Simulation summary

crystal, space group, system, theory, remark, ω_max(Γ) [cm^-1]
cubic CaSiO₃ perovskite, -, +1% uniaxial strain along [001], rigid-ion Morse (force field), without LO-TO splitting, 828
trigonal Ti₂Sn₃S₇Se₃, No. 156, +1.5% uniaxial strain along [11-20], r2SCAN+D3(BJ), without LO-TO splitting, 368
rock-salt TaC, Fm-3m, -1.5% uniaxial strain along [111], PET-MAD-S 1.6 (machine-learned potential), without LO-TO splitting, 521
stannite Cu2ZnSiTe4, I-42m, -, PET-OMat-S+D3(BJ) (machine-learned potential), without LO-TO splitting, 357